We ran r2SCAN+rVV10 on Nb9Se (space group C2/m) and found that its formation energy per atom is -0.15 eV atom⁻¹.
When F6Hg3Sn (space group C2/m) is calculated with r²SCAN, the formation energy per atom is -1.94 eV atom⁻¹.